Formula  Symmetry  Theory  Result
Sc6GeTe3S2  C2  r2SCAN  avg. distance from S to its 6 NNs 2.700 Å; avg. distance from Te to its 6 NNs 2.939 Å
La2YIn3S6  C2/m  HSE06  avg. distance from S to its 6 NNs 3.053 Å
Pb6Se3STe2  C2  HSE06  avg. distance from S to its 6 NNs 3.044 Å; avg. distance from Se to its 6 NNs 3.114 Å
SnPb5SeS5  Pm  HSE06  avg. distance from S to its 6 NNs 2.994 Å